Pca2₁ ZrO<sub>2</sub> with Sr on 3.12% and W on 3.12% of the cation sites, mechanically free, single Zr<sub>30</sub>SrWO<sub>64</sub> SQS, monodomain, long axis as 1, polarization as 3, sign of P taken from the fluorite reference by r2SCAN+rVV10 (remark: not checked against measurements) -> C44 83 GPa, C55 82 GPa, C66 118 GPa
gaseous ZrF(NH2), name: amidofluorozirconium by B2GP-PLYP-D3(BJ)//ωB97X-D3(BJ) (remark: not checked against measurements; a ground state's spin is unsure) -> ionization energy without geometry relaxation 6.67 eV, adiabatic ionization energy 6.48 eV, vertical electron affinity 0.69 eV, adiabatic electron affinity (EA_a) 0.78 eV
amorphous 2:1:1 indium-gallium-zinc oxide, O atom (bonded to 4 In; 2.70 Å from the defect) at an O vacancy holding one H (charge +1; as H on metal; the missing O was bonded to 3 In and 1 Zn; nearest metals In at 1.9 Å, In at 2.5 Å, Zn at 2.6 Å, In at 2.7 Å and In at 3.3 Å) by r²SCAN (remark: such values missed their lab check; a learned potential made the glass; includes a lasting rearrangement of the glass) -> ¹⁷O quadrupolar coupling constant C_Q -1.95 MHz, η (EFG) 0.30
reaction 3 Mo(N(CH3)2)4(g) + SiCl4(g) → Mo3Si(s) + 12 CH3NCH2(g) + 4 H2(g) + 4 HCl(g) by CCSD(T) with measured sublimation enthalpies and rev-vdW-DF2's formation energy of the solid -> reaction enthalpy at 298 K 7.51 eV
hydroxylated monoclinic HfO2(-111), with 2.3 terminal OH and 2.3 bridging OH per nm², after adsorbing 1.5 HCl per nm², 1.31 nm² cell by r2SCAN+rVV10 (remark: from a provisional projection) -> mean ICOHP per H–O bond, added H with 1 O neighbours -8.66 eV, mean BO(H–O) by ICOBI, added H bonded to 1 O 0.70
α-quartz SiO<sub>2</sub>, (B<sub>Si</sub> + H<sub>i</sub>) complex, charge 0, atom: B with 3 O at 1.37 to 1.38 Å, part of the defect by r2SCAN ΔSCF (remark: such values missed their lab check, which had only other elements) -> ΔE<sub>B</sub>(B 1s) relative to B_Si (q = -1) 1.55 eV, B 1s BE shift due to initial-state effects, relative to the B-on-Si defect at q = -1 1.52 eV, B 1s XPS shift due to final-state effects (referenced to boron substituting for silicon in the -1 charge state) 0.03 eV
SiH2(NMe2)2 adsorbed on β-Si3N4(0001) with 6.0 NH2 and 6.0 NH per nm², adsorbed as the whole molecule, 0.67 per square nanometre by r2SCAN+rVV10 (remark: not checked against measurements) -> adsorption energy (negative if bound) -0.55 eV
formation of cyclo[C(O)CCHCHCHCHCHCH]* and H* from cyclo[C(O)CHCHCHCHCHCHCH]* on the Cu(111) facet by rev-vdW-DF2 (remark: this method missed its lab check) -> E<sub>TS</sub> − E<sub>IS</sub>, with the adsorbed reactant as initial state 1.37 eV
tetragonal rutile SnO<sub>2</sub>, Y<sub>Sn</sub> defect, most favourable atomic arrangement for each defect charge by r²SCAN (remark: not checked against measurements) -> V<sub>rel</sub> (q = -1, E<sub>F</sub> = VBM) 10.3 Å^3, V<sub>rel</sub> (q = -1, E<sub>F</sub> = CBM) 1.7 Å^3, dΔE_f/dε for (001) in-plane biaxial strain (positive in tension), q = -1, ε<sub>F</sub> = 0 at the VBM -139 meV/%, strain sensitivity of the charged-state formation energy at the VBM, q = -1, uniaxial tensile stress along [100], signed per unit tensile strain -28 meV/%
Rh (space group Fm-3m), uniaxial tension along [100] superimposed on a constant hydrostatic tensile stress of 2 GPa, other stress components relaxed, stress and strain relative to the hydrostatic state by RPBE (remark: not checked against measurements; in r2SCAN an instability sets in before the peak) -> ideal tensile strength σ<sub>ideal</sub> at the first Cauchy stress maximum 30.6 GPa, engineering strain at the peak of the tensile stress–strain curve 30 %
amorphous GaZnO_x (Ga/Zn = 2/1), Ga atom (bonded to 4 O; 3.73 Å from the defect) at an O vacancy holding two H (charge 0; as two H on metals; the missing O was bonded to 3 Ga; nearest metals Ga at 1.6 Å, Ga at 2.2 Å, Ga at 3.1 Å, Zn at 3.2 Å and Ga at 3.3 Å) by r²SCAN (remark: not checked against measurements; a learned potential made the glass; with the core hole its sign may differ) -> initial-state contribution to the Ga 1s binding energy shift from the average over Ga atoms in the defect-free film 0.54 eV, Ga 1s binding energy shift without final-state effects, relative to the same atom in the absence of the defect -0.03 eV
HCl* + * → Cl* + H* on Al/Sc-terminated Al<sub>3</sub>Sc(111), with * a surface site by harmonic transition-state theory on optB88-vdW//rev-vdW-DF2 (remark: the same calculation in rev-vdW-DF2 missed its lab check on barriers; the path may rise further; probably too high; only an estimate, as no saddle converged) -> log10 of the forward rate constant in s⁻¹ at 200 °C 12.7, log10 of the forward rate constant in s⁻¹ at 300 °C 12.7, log10 of the forward rate constant in s⁻¹ at 400 °C 12.7, common logarithm of the rate constant of the back reaction in s⁻¹ per site, at 300 °C and unit coverages -2.1, log10 of the reactive uptake coefficient per gas-surface collision at T = 300 °C 0.0
CH<sub>3</sub>Cl(ads) on TiSi<sub>2</sub>(021) (C49 structure, Si termination, a < c < b) by RPBE//rev-vdW-DF2 (remark: the same calculation in rev-vdW-DF2 missed its lab check) -> adsorption energy E<sub>ads</sub> (negative = bound) 0.07 eV, formation energy E<sub>f</sub> with respect to gaseous CH<sub>4</sub>, HCl and H<sub>2</sub> 1.01 eV
H<sub>2</sub>SO<sub>3</sub> in water, singlet, protonated at O ×2; ligand, in any protonation state: sulfite by B3LYP-D4/C-PCM with no outer waters -> max. harmonic vib. freq. 3622 cm-1
MoS<sub>2</sub>–WS<sub>2</sub> bilayer stacked AbA–CbC with the upper WS<sub>2</sub> layer rotated in plane by 180°, sites listed from the bottom up, capitals for anions, layers strained to match, external perpendicular electric field D/ε_0, positive pointing up, clamped ions by HSE06 on r2SCAN+rVV10 geometries (remark: not checked against measurements) -> out-of-plane electronic polarizability per unit area divided by ε_0 (slope of potential step vs. field) 10.09 Å
Mg<sub>2</sub>Au (space group Pnma), structure optimized with r2SCAN, axes chosen so that c > a > b by r2SCAN + SOC + Boltzmann transport with a constant mean free path (remark: not checked against measurements) -> [ρ(B) − ρ(0)]/ρ(0) (orbital, B ⊥ J, mean of three axes, Bλ = 100 T nm) 4.5 %, [ρ(B) − ρ(0)]/ρ(0) (orbital, B ⊥ J, mean of three axes, Bλ = 1000 T nm) 80 %, relative resistivity change from orbital motion in a longitudinal magnetic field, averaged over three axes at Bℓ = 100 T nm 1.9 %, relative resistivity change from orbital motion in a longitudinal magnetic field, averaged over three axes at Bℓ = 1000 T nm 24 %
electron-induced dipolar dissociation of gaseous WF<sub>2</sub> into F⁻ and WF⁺ by PBE0-D3(BJ)//ωB97X-D3(BJ) (remark: not checked against measurements; a ground state's spin is unsure) -> 0 K thermochemical threshold energy 10.88 eV
additional rhodium atom in the amorphous InGaZnO<sub>4</sub> matrix, charge state q = +3, lowest-energy site per supercell, averaged over supercells by r²SCAN (remark: this method missed its lab check; a learned potential made the glass) -> first-neighbour distance of the Rh atom 2.02 Å
Ge, Au<sub>Ge</sub> defect, net magnetization 0 μB (q = -1), 1 μB (q = -2) by HSE06 + one-dimensional multiphonon theory (remark: the spin is unsure; such values missed their lab check badly, and real capture can be far faster) -> electron trapping cross-section at 300 K, direct multiphonon mechanism, trap charge -1 before capture 3.7e-17 cm², electron trapping cross-section at 150 K, direct multiphonon mechanism, trap charge -1 before capture 2.5e-17 cm², electron trapping cross-section at 450 K, direct multiphonon mechanism, trap charge -1 before capture 3.9e-17 cm², direct multiphonon rate coefficient for electron capture at T = 300 K into the defect with initial charge q = -1 9.4e-10 cm³/s, thermal activation energy of σ<sub>n</sub> near 300 K, electron capture at q = -1 0.01 eV
OsSi (space group Pm-3m), Os vacancy by RPBE + dilute-defect thermodynamics with r2SCAN vibrations (remark: the same calculation in r2SCAN missed its lab check on diffusion in compounds; uses lower magnetic states in which it wasn't relaxed) -> log10 of the equilibrium defect site fraction (per lattice site) at 400 °C, on-stoichiometry -7.1, log10 of the equilibrium defect concentration per lattice site at 400 °C with 0.2 at.% excess Os -11.7, log10 of the equilibrium defect concentration per lattice site at 400 °C with 0.2 at.% excess Si -2.4
*SiCl<sub>3</sub>CH<sub>3</sub> → *CH<sub>3</sub> + *SiCl<sub>3</sub> on the Si-terminated (112) facet of tetragonal-phase MoSi<sub>2</sub> by rev-vdW-DF2 (remark: not checked against measurements) -> reaction energy for separately adsorbed reactants and products -1.07 eV
4H-SiC, Hf<sub>C</sub> defect, 4H phase, 1×10²⁰ cm⁻³ of off-center Hf_C(h) in the +2 charge state, akin to a vacancy-interstitial complex, without electron-phonon scattering, orientationally averaged by r2SCAN + T-matrix and Boltzmann transport (remark: this method missed its lab check on dopants that give free carriers) -> κ<sub>lat</sub> at 300 K with the defects modeled as pure mass disorder 135 W/(m·K)
reaction Si(OH)<sub>3</sub>-SiH<sub>2</sub>OH + HF<sub>2</sub>⁻ (Si-Si cleavage, aqueous, Si cluster model), 3 added explicit waters, c(etchant) = 1 mol/L, along the associative path by ωB97M-V/C-PCM//B3LYP-D4 (remark: this method missed its lab check) -> overall free-energy barrier ΔG‡ (25 °C, largest climb from the reactants or any earlier minimum) 56.5 kJ mol⁻¹, log10 of the reaction rate per bond in 1/s from the Eyring equation at 25 °C with 1 M etchant 2.9
amorphous InGaZnO4, O atom (bonded to 1 In and 2 Ga; 3.85 Å from the defect) at an O vacancy (charge 0; the missing O was bonded to 1 In, 1 Ga and 2 Zn; nearest metals In at 1.7 Å, Ga at 1.7 Å, Zn at 2.4 Å, Zn at 2.8 Å and In at 3.6 Å) by LAK on r2SCAN geometries (remark: such values missed their lab check; a learned potential made the glass) -> ¹⁷O quadrupolar coupling constant C_Q 4.56 MHz
reaction Ru(cyclo[C(C(CH3)2)CHCHC(CH3)CHCH])(chd)* → Ru(chd)* + cyclo[C(C(CH3)2)CHCHC(CH3)CHCH]* on Ru(0001), chd: 1,3-cyclohexadiene by harmonic transition-state theory on RPBE//rev-vdW-DF2 (remark: a bond is so stretched that an adsorbate may be little more than its pieces; the path may not begin at the reactant's pose; no saddle was found on the path) -> log10 of the forward rate constant in s⁻¹ at 200 °C 13.0, log10 of the forward rate constant in s⁻¹ at 300 °C 13.1, log10 of the forward rate constant in s⁻¹ at 400 °C 13.1
the reaction RuCl2(CO)3* + AlH3* → RuCl(CO)3* + AlH3Cl* on Al-terminated RuAl(100) by rev-vdW-DF2 (remark: this method missed its lab check; no saddle, as the path falls straight to the products) -> activation energy along the proposed path, from separately adsorbed reactants 0.21 eV
individual V atom on a free-standing 1H-MoS<sub>2</sub> membrane with a single-atom Mo vacancy, adsorption geometry, 80-atom sheet under periodic boundary conditions by HSE06+rVV10 on r2SCAN+rVV10 geometries -> HOMO level, with the atom-side vacuum level as zero -5.69 eV, lowest unoccupied level relative to vacuum on the atom side -4.96 eV
SiMe4 adsorbed on hydroxylated monoclinic ZrO2(-111), with 4.5 bridging OH per nm², adsorbed as the whole molecule, 0.75 per square nanometre by r2SCAN+rVV10 -> shortest non-bonded adsorbate H to surface Zr distance 2.80 Å
clean Si(100) p(2×2) with asymmetric dimers, etch step (*Si)2(*SiCl)SiCl → (*Si)2SiCl2 + *Si (Cl moving from its neighbour; once the site has reacted with 1 Cl2), surface area of 1.18 nm² per cell by transition-state theory on rev-vdW-DF2//r2SCAN+rVV10 (remark: r2SCAN+rVV10 missed its lab check on barriers) -> log10[k(25 °C)/s⁻¹] for crossing the barrier -14.6, log10[k(250 °C)/s⁻¹] for crossing the barrier -2.8, log10[k(600 °C)/s⁻¹] for crossing the barrier 3.5
bare Co(0001) surface, band of the symmetric C-H stretch of CH3 bonded to C (one mode per cell) at the reacting site after the step EtSH → SEt* + H* (EtSH dissociates at a bond to H), in-plane cell area of 0.8 nm² by r2SCAN+rVV10 (remark: not checked against measurements; the product may have lower forms) -> absolute IR intensity A per cell (E-field perpendicular to the surface) 0.8 km/mol
reaction Al(Me-amd)* → Al* + Me-amd* on Al-terminated θ-CuAl2(001) precovered with 8.2 N per nm², 1.46 nm² cell, Me-amd: N,N'-dimethylacetamidinate by harmonic transition-state theory on r2SCAN+rVV10//rev-vdW-DF2 (remark: the same calculation in rev-vdW-DF2 missed its lab check on clean surfaces' barriers; the surface itself rearranges; the layer rearranges into a higher form than its reference, and a lower one may exist; an adsorbed atom has sunk below the surface; the saddle has no imaginary mode on a rigid slab; the search may have missed a lower arrangement of the layer; may include a further rebuilding of the surface; the barrier may be too low, as DFT didn't follow the whole path; DFT didn't follow the whole path) -> common logarithm of the rate constant of the back reaction in s⁻¹ per site, at 300 °C and unit coverages -1.4
aqueous cleavage of the Si-Si bond of SiH-Si across the dimer of a nine-atom cage cut from Si(100) and capped with H (a cluster model of silicon) by F⁻, 3 added explicit waters, c(etchant) = 1 mol/L, along the associative path by PBE0-D3(BJ)/SMD//B3LYP-D4 (remark: this method missed its lab check) -> Gibbs free energy of association of the separated reactants into the reactant complex at 25 °C 31.9 kJ mol⁻¹, ΔG‡(TS1) vs. separated reactants (Si–F formation, 25 °C) 76.1 kJ mol⁻¹, ΔG of the first intermediate (adduct) vs. separated reactants at 25 °C 56.3 kJ mol⁻¹, second-intermediate free energy referenced to the free reactants (bond broken, entering group bonded to the centre, 25 °C) 68.1 kJ mol⁻¹, INT3 free energy at 25 °C referenced to infinitely separated reactants (after bond scission, with a new group on the reaction center) 83.2 kJ mol⁻¹, G<sub>rel</sub> of the 4th TS (H transfer, 25 °C, zero at separated reactants) 92.4 kJ mol⁻¹